InGaZnO4 with an amorphous structure, Zn atom (neighbours O at 1.93, 1.93, 1.96 and 2.12 Å; nearest metal Zn at 2.94 Å; 3.39 Å from the defect) at an O vacancy (charge +2; the missing O was bonded to 2 In and 1 Zn; nearest metals Zn at 2.0 Å, In at 2.1 Å, In at 2.3 Å, Zn at 2.7 Å and Zn at 3.1 Å) / r²SCAN ΔSCF (remark: not checked against measurements; a learned potential made the glass; without the cell's charged background, about 0.2 eV higher per unit of positive charge) / Zn 2p core-level shift (CLS) from the mean Zn binding energy in the pristine film -0.07 eV
amorphous In-Ga-Zn oxide (In:Ga:Zn = 5:1:6), Zn atom (neighbours O at 1.93, 1.94 and 2.05 Å; H at 1.66 Å; nearest metal Zn at 2.92 Å; 1.66 Å from the defect) at interstitial H (charge -1; as H on metal; nearest metals Zn at 1.7 Å, In at 2.0 Å, In at 2.6 Å, Zn at 3.0 Å and Ga at 3.1 Å) / LAK ΔSCF on r²SCAN geometries (remark: not checked against measurements; a learned potential made the glass; usually not the lowest form at this charge; without the cell's charged background, about 0.2 eV higher per unit of positive charge) / Zn 2p core-level shift (CLS) from the mean Zn binding energy in the pristine film 0.14 eV
amorphous gallium-zinc oxide (1:5 Ga:Zn), Zn atom (with a share of the trapped electrons; neighbours O at 1.99, 1.99 and 2.04 Å; nearest metal Ga at 2.41 Å; 4.89 Å from the defect) at an O vacancy holding one H (charge -1; as H on metal; the missing O was bonded to 1 Ga and 2 Zn; nearest metals Zn at 1.8 Å, Zn at 2.1 Å, Zn at 2.7 Å, Zn at 2.7 Å and Ga at 2.9 Å) / HSE06 ΔSCF on r²SCAN geometries (remark: not checked against measurements; a learned potential made the glass; metals trap two of the electrons, and in HSE06 such forms are almost never as stable as charge +1; without the cell's charged background, about 0.2 eV higher per unit of positive charge) / Zn 2p core-level shift (CLS) from the mean Zn binding energy in the pristine film -0.07 eV
amorphous indium gallium zinc oxide with an atomic ratio of In:Ga:Zn = 1:3:6, Zn atom (neighbours O at 1.85, 1.88 and 1.93 Å; nearest metal Zn at 2.81 Å; 2.71 Å from the defect) at interstitial H (charge +1; as a hydroxyl; nearest metals Ga at 2.4 Å, Zn at 2.6 Å, Zn at 2.7 Å, Zn at 2.8 Å and Ga at 3.2 Å) / HSE06 ΔSCF on r²SCAN geometries (remark: not checked against measurements; a learned potential made the glass; without the cell's charged background, about 0.2 eV higher per unit of positive charge) / Zn 2p core-level shift (CLS) from the mean Zn binding energy in the pristine film 0.47 eV
amorphous indium gallium zinc oxide with an atomic ratio of In:Ga:Zn = 2:2:1, Zn atom (neighbours O at 1.93, 1.96, 1.99 and 2.08 Å; nearest metal Ga at 2.87 Å; 2.43 Å from the defect) at interstitial H (charge +1; as a hydroxyl; nearest metals Zn at 2.4 Å, In at 2.6 Å, In at 2.7 Å, Zn at 2.8 Å and Ga at 2.9 Å) / LAK ΔSCF on r²SCAN geometries (remark: not checked against measurements; a learned potential made the glass; without the cell's charged background, about 0.2 eV higher per unit of positive charge) / Zn 2p core-level shift (CLS) from the mean Zn binding energy in the pristine film 0.24 eV
amorphous indium gallium zinc oxide with an atomic ratio of In:Ga:Zn = 1:1:2, Zn atom (neighbours O at 1.90, 1.98, 1.98 and 1.99 Å; nearest metal In at 3.01 Å; 2.33 Å from the defect) at interstitial H (charge +1; as a hydroxyl; nearest metals Zn at 2.3 Å, In at 2.6 Å, In at 2.8 Å, Ga at 2.8 Å and Zn at 3.3 Å) / LAK ΔSCF on r²SCAN geometries (remark: not checked against measurements; a learned potential made the glass; without the cell's charged background, about 0.2 eV higher per unit of positive charge) / Zn 2p core-level shift (CLS) from the mean Zn binding energy in the pristine film 0.47 eV
amorphous Al2O3 on amorphous InGaZn4O7, Zn atom (bonded to 5 O at 1.95 to 2.21 Å; 5.3 Å into the amorphous InGaZn4O7 from the interface) in a stack / r²SCAN ΔSCF on HSE06 geometries (remark: atoms' shifts narrowly missed their lab check; one small model of the interface) / core-level shift (CLS) of Zn 2p from its mean binding energy at interior sites of the amorphous InGaZn4O7 -0.13 eV
amorphous In-Ga-Zn oxide (In:Ga:Zn = 4:2:3), Zn atom (neighbours O at 1.92, 1.97 and 2.04 Å; H at 1.74 Å; nearest metal Zn at 3.02 Å; 1.74 Å from the defect) at an O vacancy holding one H (charge -1; as H on metal; the missing O was bonded to 2 In and 2 Zn; nearest metals Zn at 1.8 Å, Zn at 1.9 Å, In at 2.1 Å, In at 2.5 Å and Zn at 3.6 Å) / HSE06 ΔSCF on r²SCAN geometries (remark: not checked against measurements; a learned potential made the glass; it may ionize in a larger cell; metals trap two of the electrons, and in HSE06 such forms are almost never as stable as charge +1; without the cell's charged background, about 0.2 eV higher per unit of positive charge) / Zn 2p core-level shift (CLS) from the mean Zn binding energy in the pristine film 0.20 eV